Within LAK on r2SCAN geometries, bulk InSb (F-43m) in which 6.25% of the antimony sites are occupied by tellurium (impurity density 9.0×10²⁰ cm⁻³) (periodic array of neutral dopants, at the undoped r2SCAN+rVV10 lattice, no spin-orbit coupling) (remark: the same calculation in HSE06 missed its lab check; the sampled k-points may miss some valleys) is found to have an absorption-edge blueshift for the pristine host with as many added electrons and a uniform compensating background of 1.058 eV, a Drude effective mass of the pure host with as many conduction electrons on a homogeneous positive background of 0.209 m_e and a bare plasma energy of the jellium-doped host at the same electron density of 2.44 eV.
Within r²SCAN, an O atom (bonded to 2 In and 1 Ga; to 3 In and 1 Ga without the defect; 3.02 Å from the defect) at an O vacancy holding one H (charge +1; as H on metal; the missing O was bonded to 4 In; nearest metals In at 1.9 Å, In at 2.3 Å, In at 2.6 Å, In at 2.8 Å and In at 3.3 Å) in a-In-Ga-O (cation ratio In:Ga = 3:1) (remark: not checked against measurements; a learned potential made the glass; without the cell's charged background, about 0.2 eV higher per unit of positive charge; with the core hole its sign may differ) is found to have an initial-state O 1s core-level shift (CLS) from the mean O binding energy in the defect-free film of -0.27 eV and an initial-state O 1s core-level shift (CLS) from the same atom's binding energy in the pristine structure of -0.04 eV.
Within PBEsol ΔSCF on r2SCAN+rVV10 geometries, an N atom (in C4H13HfN2O; bonded to 2 C and Hf; one of 2 alike) of the adsorbed product of the step O-Hf(C5H5)(NMe2)2* + H2O → O-Hf(NMe2)2(OH)* + CpH (earlier: HfCp(NMe2)3 binds at O-H and loses NMe2 as HNMe2) on α-cristobalite SiO2(101) slab with single (Q3) silanols at a coverage of 4.9 nm⁻² (coverage 0.61 per nm²) (remark: not checked against measurements; the product may have lower forms) is found to have a N 1s CLS referenced to N bonded to 2 C and Hf in free CpHf(NMe2)3, average of 3 like atoms of 0.69 eV.
Within HSE06 on r2SCAN+rVV10 geometries, tetragonal (P42/nmc) HfO2 with Sr on 6.25% of the cation sites and Ta on 12.5% of the cation sites (stress-free, one quasi-random Hf26Ta4Sr2O64 cell) (remark: the same calculation in r2SCAN+rVV10 missed its lab check; the tetragonal cell is distorted, and is tetragonal only on average) is found to have an energy relative to the polar orthorhombic Pca2_1 phase of 15.9 meV per formula unit.
The band of the bend of CH bonded to two C and Ru (mixed with the C-C stretch of CH bonded to two C and Ru; the highest in wavenumber of 7 such; 2 modes per cell) at the reacting site after the step Ru(chd)(CO)3 → Ru(chd)(CO)2* + CO (chd = 1,3-cyclohexadiene) on β-Si3N4(0001) with surface densities of 6.0 nm⁻² for NH2 and 6.0 nm⁻² for NH (1.5 nm² cell) was studied in GGA-PBEsol (remark: not checked against measurements; the product may have lower forms), where its absolute IR intensity A per cell (E-field perpendicular to the surface) equals 0.1 km/mol.
Within HSE06 ΔSCF on r2SCAN+rVV10 geometries, a Zr atom (in C6H16N2Zr; bonded to 2 N, and to 2 O of the surface) of the adsorbed product of the step O-H* + O-Zr(NEtMe)3* → (O)2Zr(NEtMe)2* + HNEtMe (earlier: Zr(NEtMe)4 binds at O-H and loses NEtMe as HNEtMe) on amorphous InGaZnO4 with 6.9 OH groups/nm² (coverage 0.86 per nm²) (remark: not checked against measurements; one small patch, and a learned potential made the glass; the surface is metastable, as it has a lower form; the product may have lower forms; less sure for a transition metal in a compound) is found to have a core-level Zr 3d5/2 binding-energy shift (relative to Zr bonded to 4 N in gaseous Zr(NEtMe)4) of 0.11 eV.
Ni at the Si position (NiSi) in zinc-blende Si0.5Ge0.5 (an ordered alloy, charge +1, spin 1/2, about C3v symmetry, nucleus: Si with 4 Ge at 2.40 to 2.41 Å, 3.91 Å from the atom with the most spin, mean of 3 alike) was studied in HSE (remark: sensitive to the k-mesh; rough, as it's sensitive to the k-mesh; the isotropic part lacks core polarization), where its smallest-magnitude principal value of the ²⁹Si hyperfine tensor equals -5.39 MHz, its intermediate-magnitude principal value of the ²⁹Si hyperfine tensor equals -6.20 MHz and its largest-magnitude principal value of the ²⁹Si hyperfine tensor equals -12.3 MHz.
Within GGA-PBEsol, BN (P6_3mc, hexagonal) (wurtzite structure, in shear on (0001) along [1-100], other stresses relaxed) is found to have a true shear stress at a shear strain of 21% of 60.3 GPa and a true shear stress at a shear strain of 24.5% of 66.4 GPa.
The Sn-C pair (SnHf–CO) in baddeleyite-type HfO2 (on the O site with 3 Hf neighbours at a mean 2.08 Å, net spin 0 μB at charge +2 and 1 μB at charge +1, in a metastable form at charge +1) was studied in DD-r2SCAN (remark: it has rearranged away from the named sites; one charge is never the lowest (negative U); such values missed their lab check), where its vertical emission energy for recombination of a conduction band electron with the defect in charge state +2 equals 0.43 eV and its vertical absorption energy for exciting an electron from the defect at charge +1 to the conduction band equals 2.70 eV.
Within r²SCAN, H_i close to the Si(111)–Si3N4 boundary (5.8 Å into the Si from interface 1, bonded to 2 Si at charge +1, bonded to 1 Si at charge -1) (remark: one site in one model; the same calculation in HSE06 missed its lab check) is found to have an ε(+1/-1) − E_VBM, Si of 0.60 eV.
the reaction Hf(HN(CH3)2)(NH2)(Cp)* → Hf(NH2)(Cp)* + HN(CH3)2* on Hf/N-terminated HfN(100) was studied in harmonic transition-state theory on RPBE//rev-vdW-DF2, where its log10 of the forward rate coefficient in s⁻¹ at 200 °C equals 13.0, its log10 of the forward rate coefficient in s⁻¹ at 300 °C equals 13.1, its log10 of the forward rate coefficient in s⁻¹ at 400 °C equals 13.1 and its log10 of the backward rate constant in site⁻¹ s⁻¹ at 300 °C and unit coverages equals 5.3.
A Ga atom (with a share of the trapped electrons; neighbours O at 1.92, 1.92 and 1.92 Å; H at 1.83 Å; nearest metal Ga at 2.45 Å; 1.28 Å from the defect) at an O vacancy holding one H (charge -1; as H on metal; the missing O was bonded to 1 In and 2 Ga; nearest metals Ga at 1.3 Å, Ga at 1.8 Å, In at 2.4 Å, Ga at 3.1 Å and Ga at 3.6 Å) in a-In-Ga-O (cation ratio In:Ga = 1:5) was studied in LAK ΔSCF on r2SCAN geometries (remark: not checked against measurements; a learned potential made the glass; the structure isn't a minimum in HSE06; it may ionize in a larger cell; metals trap two of the electrons, and in HSE06 such forms are almost never as stable as charge +1; without the cell's charged background, about 0.2 eV higher per unit of positive charge), where its Ga 2p core-level binding energy shift relative to the Ga average in the defect-free film equals -1.40 eV.
Diffusion of interstitial He in TiAlN2 (I4_1/amd, tetragonal) (in the fastest direction, along [001], under 1 bar of He, as if the solution stayed dilute and no compound formed) was studied in PBEsol + harmonic transition-state theory on rescaled r2SCAN geometries and vibrations (remark: not checked against measurements), where its log10 permeability in atoms/(m·s) at 100 °C equals -57.1, its log10 permeability in atoms/(m·s) at 400 °C equals -24.6 and its log10 permeability in atoms/(m·s) at 800 °C equals -9.5.
HfO2 with the monoclinic P21/c structure, Ho acceptors on 18.8% of the cation sublattice, O-site vacancies (4.69%) providing charge compensation (stress-free, one quasi-random Hf26Ho6O61 cell) was studied in HSE06 on r2SCAN+rVV10 geometries (remark: not checked against measurements; the polar phase is strongly distorted; 4f levels left out), where its HOMO energy relative to the polar Pca2_1 phase, anion-aligned equals -0.05 eV and its conduction band minimum relative to that of the polar Pca21 phase (aligned at the anions) equals -0.20 eV.
Within G0W0@ωB97X-D3(BJ)//ωB97X-D3(BJ), gaseous Mo(SiMe3)F5 (name: pentafluoro(trimethylsilyl)molybdenum) (remark: not checked against measurements) is found to have an electron binding energy of occupied level 7, numbered downward from the highest with degenerate levels taken together of 14.6 eV, an electron binding energy of occupied level 8, numbered downward from the highest with degenerate levels taken together of 14.7 eV, an electron binding energy of occupied level 9, numbered downward from the highest with degenerate levels taken together of 15.1 eV, an electron binding energy of occupied level 10, numbered downward from the highest with degenerate levels taken together of 15.4 eV, an electron binding energy of occupied level 11, numbered downward from the highest with degenerate levels taken together of 15.6 eV and an electron binding energy of occupied level 12, numbered downward from the highest with degenerate levels taken together of 16.7 eV.
Within PBEsol on HSE06 geometries, the vacancy-Se pair (VP–SeP) in InP (charge +1, spin 1/2, about C1 symmetry, nucleus: In with 2 P at 2.62 to 2.70 Å, 1 Se at 3.10 Å and 2 In at 3.14 to 3.29 Å, 3.14 Å from the atom with the most spin) (remark: this charge is never the stable one; the isotropic part lacks core polarization) is found to have a Fermi contact hyperfine parameter a of ¹¹⁵In of -183 MHz and an axial component of the ¹¹⁵In hyperfine tensor, (A∥ − a_iso)/2 of 51.0 MHz.
a Wulff-shaped particle of α-PbO2-type (Pbcn) TiO2 (with water at a chemical potential of -1.0 eV from a free molecule's energy at 0 K, from bulk and surface energies alone) was studied in r2SCAN on r2SCAN+rVV10 geometries (remark: the same calculation in r2SCAN+rVV10 missed its lab check; probably wrong, as the bulk phases come out in the wrong order), where its equivalent sphere diameter above which it is more stable than the rutile (P42/mnm) phase (at that phase's density) equals 12 nm.
Within HSE, the Fe-Be pair (FeGa–BeGa) in GaN (charge 0, spin 3, about C1 symmetry, nucleus: Ga with 4 N at 1.95 Å, 3.17 Å from the atom with the most spin) (remark: a state with opposed spins is lower; not HSE06's ground state; the isotropic part lacks core polarization) is found to have a ⁶⁹Ga A-tensor eigenvalue of least magnitude of 4.18 MHz, a middle principal value of A(⁶⁹Ga) by magnitude of 4.79 MHz and a largest-magnitude principal value of the ⁶⁹Ga hyperfine tensor of 7.00 MHz.
Ti on In's site next to Zn on In's site in bixbyite In2O3 (Ia-3) (charge +1, spin 1/2, on the In site with 6 O at a mean 2.19 Å and the In site with 6 O at a mean 2.19 Å, about C1 symmetry, nucleus: Zn with 4 O at 1.98 to 2.13 Å, part of the defect, 2.68 Å from the atom with the most spin) was studied in PBEsol on HSE06 geometries (remark: a lower, rearranged state exists; the isotropic part lacks core polarization), where its ⁶⁷Zn isotropic hyperfine interaction A_iso equals -12.4 MHz and its ⁶⁷Zn anisotropic hyperfine constant b (A∥ = a + 2b) equals 2.83 MHz.
Within r2SCAN with semicore states, an O atom (bonded to 2 In and 2 Ga at 1.89 to 2.31 Å) in amorphous In-Ga-Zn oxide (In:Ga:Zn = 3:2:1) (defect-free, quenched sample 6) (remark: such values missed their lab check; a learned potential made the glass) is found to have a C_Q(¹⁷O) of 2.37 MHz.
The band of the Al-N stretch of N bonded to Al and two C (one mode per cell) at the reacting site after the step Hf(NMe2)4 → Hf(NMe2)3* + NMe2* on bare AlN(10-10) surface (0.9 nm² cell) was studied in r2SCAN+rVV10 (remark: the product may have lower forms), where its ⟨d⟩ of the stretching bonds equals 1.889 angstrom and its longitudinal Cartesian force constant between the bonded atoms equals 10.6 eV/Å².
the reaction Sc(CH3NCH2)(N(CH3)2)* → Sc(N(CH3)2)* + CH3NCH2* on Sc/Si-terminated ScSi(010) (axes c < a < b) was studied in RPBE//rev-vdW-DF2 (remark: this method puts whole depositions too far uphill), where its reaction energy E_rxn, non-interacting separate adsorbates equals 1.43 eV.
Within PBEsol on HSE06 geometries, the vacancy-Zr pair (VO–ZrLa) in A-La2O3 (charge 0, spin 1/2, on the O site with 4 La at a mean 2.39 Å, about Cs symmetry, nucleus: Zr with 4 O at 2.06 to 2.24 Å, part of the defect and with the most spin) (remark: hardly checked against measurements for such a metal; this charge is never the stable one; the isotropic part is numerically unsure by about 3 MHz; the isotropic part lacks core polarization) is found to have a ⁹¹Zr isotropic hyperfine coupling constant of 28.7 MHz.
Within RPBE on rescaled PBEsol geometries, triangular 10-atom Ti islands on the (0001) surface of Ti (P63/mmc) (unreconstructed, one layer high on the crystal's own sites, 6×6 cell, one bounded by A steps (square microfacets) and one by B steps (triangular microfacets)) (remark: not checked against measurements; includes the corners and the periodic images) is found to have an excess energy of the island bounded by A steps over that bounded by B steps of 190 meV and an A-step minus B-step island energy, normalised by the perimeter length in interatomic spacings of 14.1 meV.
Within r2SCAN on rescaled PBEsol geometries, a freestanding nanowire (growth direction [110], diameter 0.46 nm) of Ni (Fm-3m, cubic) (4 atoms per repeat) (remark: not checked against measurements) is found to have a formation energy per atom relative to the parent bulk crystal at 0 K of 1.377 eV per atom and an effective surface energy γ_eff at 0 K (excess energy per nominal area) of 2.45 J/m².
The Ga-Ga pair (GaMg–GaMg) in MgO (charge -1, spin 1/2, about C2h symmetry, nucleus: Mg with 6 O at 2.01 to 2.12 Å, 4.24 Å from the atom with the most spin, mean of 4 alike) was studied in HSE (remark: this charge is never the stable one; the isotropic part lacks core polarization), where its magnesium-25 hyperfine interaction along the principal axis of weakest coupling equals -2.23 MHz, its principal value of A(²⁵Mg) with the second-largest magnitude equals -2.25 MHz and its largest-magnitude principal value of the ²⁵Mg hyperfine tensor equals -2.90 MHz.
Within HSE, the Y-N pair (YZr–NO) in ZrSiO4 (I4_1/amd, tetragonal) (charge 0, spin 1, about Cs symmetry, nucleus: Zr with 7 O at 2.06 to 2.30 Å and 1 N at 2.26 Å, 2.26 Å from the atom with the most spin) (remark: the isotropic part is numerically unsure by about 3 MHz; the isotropic part lacks core polarization) is found to have a ⁹¹Zr isotropic hyperfine coupling constant of 9.98 MHz.
substitutional Zr at the Si site 3.3 Å below the Ni/Si-terminated NiSi(010) surface (axes b < a < c) was studied in rev-vdW-DF2 (remark: this method missed its lab check on pure metals; metastable, as a structure with a displaced host atom lies lower), where its formation energy of substitutional Zr on the Si site (referenced to the elemental solids) equals 0.48 eV and its segregation energy relative to the equivalent site 5.0 Å below the surface (negative if this site is favored) equals -0.45 eV.
Al on Zn's site next to In on Zn's site in zinc-blende ZnSe (F-43m) (charge 0, Cs symmetry, local vibrational mode: the highest of 3, mainly a stretch of Se-Al) was studied in r²SCAN, where its fractional contribution of the defect's aluminum atom to the kinetic energy of the mode equals 0.79, its fraction of the mode's kinetic energy on a Se atom 2.46 Å from the defect's Al atom (largest fraction among 3 such atoms) equals 0.11, its normalized kinetic energy distribution (KED) weight in the mode for a neighboring In atom 2.73 Å away from the defect's Al equals 0.02, its fraction of the mode's kinetic energy on a Se atom 2.46 Å from the defect's Al atom (2nd largest fraction among 3 such atoms) equals 0.02, its fraction of the mode's kinetic energy on a Se atom 2.46 Å from the defect's Al atom (3rd largest fraction among 3 such atoms) equals 0.02 and its angle between ⟨111⟩ and the displacement of the defect Al atom equals 12 deg.
Within ωB97M-V//ωB97X-D3(BJ), the gas-phase dissociation CoCp(CO)(SMe2)⁺ → Co(CO)(SMe2) + Cp⁺ (remark: not checked against measurements; the double hybrid and the other functionals disagree) is found to have a ΔE of dissociation at 0 K of 5.60 eV.
Within transition-state theory with Eckart tunneling on PBE0-D3(BJ)//ωB97X-D3(BJ), the gas-phase protolysis MoH3Cl + H2 → MoH4 + HCl (remark: the same calculation in ωB97M-V missed its lab check on rates) is found to have a log₁₀ of the rate coefficient in cm³ molecule⁻¹ s⁻¹ at 100 °C in the high-pressure limit of -29.4, a log₁₀ of the rate coefficient in cm³ molecule⁻¹ s⁻¹ at 200 °C in the high-pressure limit of -25.2, a log₁₀ of the rate coefficient in cm³ molecule⁻¹ s⁻¹ at 300 °C in the high-pressure limit of -22.5 and a log₁₀ of the rate coefficient in cm³ molecule⁻¹ s⁻¹ at 400 °C in the high-pressure limit of -20.6.
an isolated O atom on unsupported monolayer WSe2 (1H phase) with one upper-surface Se vacancy was studied in HSE06-D3(BJ) on r2SCAN+rVV10 geometries (remark: r2SCAN+rVV10 missed the one such barrier measured; the highest hop lies on one face, not in the crossing; partly strain, at r2SCAN+rVV10's lattice constant), where its transition-state energy for permeation relative to the free atom equals -0.51 eV, its permeation transition-state energy relative to ½ O2 equals 2.17 eV and its ΔETS (permeation, pristine-sheet adatom reference) equals 1.66 eV.